Calculated properties

| Formula | Symmetry | Case | Functional | Remark | Result |
|---|---|---|---|---|---|
| layered hexagonal (held flat) AlN with Li on 8.33% of the cation sites and Hf on 16.7% of the cation sites | - | stress-free, one quasi-random Al36Hf8Li4N48 cell | r2SCAN+rVV10 | - | V per cation 21.03 Å³; axial ratio 1.246 |
| 6-atom Ru cluster on the bare GaN(101̄0) surface | - | minimum-energy configuration found, non-reacted with the surface | HSE06+D3(BJ)//r2SCAN+rVV10 | the same calculation in r2SCAN+rVV10 missed its lab check; the intact adatom is only metastable; a larger cell may hold a lower, longer shape; the program warned about an electronic state; the flat form isn't level | binding energy per atom relative to isolated adatoms (positive = bound) 1.42 eV |
| beta-gallium(III) oxide | C2/m | Ti atom occupying a Ga lattice site, gallium site having 6 oxygen neighbours, mean distance 2.00 Å, excess of spin-up over spin-down worth 0 μB at charge +1 and 1 μB at charge 0 | HISS + one-dimensional multiphonon theory with HSE06 coupling | other routes probably dominate; such values missed their lab check badly, and real capture can be far faster | direct non-radiative multiphonon capture cross-section for electrons at 300 K, defect initially in charge state +1 1.7e-15 cm² |
| amorphous In-Zn-O with In:Zn = 1:1 | - | O atom (bonded to 1 In and 3 Zn at 1.89 to 2.14 Å), quenched, defect-free, sample ID 7 | LAK on r2SCAN geometries | such values missed their lab check; a learned potential made the glass | C_Q(¹⁷O) -2.28 MHz |
| C on N's site with added H near the interface of Al2O3 on GaN(0001) | - | d = 6.1 Å into GaN, interface 2: N-polar GaN(0001̄)/Al₂O₃ | HISS | one site in one model; not checked against measurements | reaction energy ΔE of passivation by atom exchange with H₂ molecules, for a Fermi level in the middle of the GaN band gap (ΔE < 0 if exothermic) -0.27 eV |
| bare Pt(111) | - | ordered monolayer of the phosphonic acid C11H26NO3P (R-PO(OH)2 → RPO3H* + ½ H2, R = 11-aminoundecyl), 4.28 molecules per nm², 2 per cell | BEEF-vdW on rev-vdW-DF2 geometries | this kind of calculation missed its lab check; such changes were mostly too negative | work function change upon coating -2.66 eV |
| Ir(acac)(ads) + H(ads) → Ir(ads) + Hacac(ads) on Ir(100) | - | Hacac: acetylacetone (enol), acac: acetylacetonate | optB88-vdW//rev-vdW-DF2 | the same calculation in rev-vdW-DF2 missed its lab check; the saddle is only one stage's, and another may be higher; DFT didn't follow the whole path | E_act vs. separately adsorbed reactants 1.35 eV |
| amorphous In-Ga-Zn oxide (In:Ga:Zn = 2:1:3) | - | O atom (neighbours In at 2.00 Å (which has 6 O), In at 2.10 Å (6 O), In at 2.10 Å (5 O); 3.4 Å from the defect) at an O vacancy (charge 0; the missing O was bonded to 2 In and 2 Zn; nearest metals Zn at 1.6 Å, In at 1.7 Å, In at 2.4 Å, Zn at 2.4 Å and Zn at 3.7 Å) | r2SCAN with a full core hole | such values missed their lab check; a learned potential made the glass | ΔE_onset (O K-edge XAS, relative to the same atom without the defect) -0.38 eV; centre-of-gravity shift of the O K-edge absorption spectrum with respect to the same atom in the defect-free cell 0.02 eV |
| aqueous cleavage of the Si-O bond of Si(CH3)2-O in the ring Si(CH3)2O(SiH2O)3 (a cluster model of a low-k organosilicate) by water | - | in neat water with 3 additional explicit waters, direct route without adduct formation | ωB97M-V/SMD//B3LYP-D4 | this method missed its lab check | gas-phase electronic energy component of the Gibbs free energy of activation at 25 °C 111.9 kJ mol⁻¹; solvation contribution to the Gibbs free energy of activation (implicit solvent, 25 °C) -34.7 kJ mol⁻¹; zero-point energy contribution to the Gibbs free energy of activation at 25 °C 0.5 kJ mol⁻¹; thermal enthalpy correction to ΔG‡ (excluding ZPE) at 25 °C -5.1 kJ mol⁻¹; entropic contribution (−TΔS‡) to the Gibbs free energy of activation at 25 °C 58.2 kJ mol⁻¹ |
| Ni2Al3 | P-3m1 | free-standing 1 nm thick (11-20) film, 5 atomic layers, 300 K, current along [1-100] | RPBE on rescaled r2SCAN geometries | not checked against measurements | Sharvin conductance per width GSh/W at a Fermi-level offset of -0.2 eV 8.54 G₀/nm; Sharvin conductance per width GSh/W at a Fermi-level offset of -0.1 eV 8.11 G₀/nm; Sharvin conductance per width GSh/W at a Fermi-level offset of +0.1 eV 6.51 G₀/nm; Sharvin conductance per width GSh/W at a Fermi-level offset of +0.2 eV 6.89 G₀/nm |
| 4H-SiC | P63mc | B on Si's site next to Sc on Si's site, 4H polytype, charge -1, spin 1/2, on the hexagonal site of Si and the quasi-cubic site of Si, about Cs symmetry, nucleus: C with 1 B at 1.69 Å, 2 Si at 1.88 Å and 1 Sc at 2.15 Å, with the most spin | HSE | - | carbon-13 contact hyperfine coupling 75.9 MHz; dipolar part of the ¹³C hyperfine interaction, (A∥ − A_iso)/2 57.6 MHz; spin density integrated over the atom's Voronoi cell 0.607 electrons; s-orbital spin population in the atom's PAW sphere 0.022 electrons; net p-electron spin within the atom's projector augmented-wave sphere 0.326 electrons |
| Pt on Si's site near the interface of pseudomorphic Si0.75Ge0.25 on Si(001) | - | 1.9 Å into the Si from interface 1, at a site bonded to 4 Si | r²SCAN | one site in one model | energy of the 0/-1 transition level relative to the valence-band edge of Si₀.₇₅Ge₀.₂₅ 0.44 eV |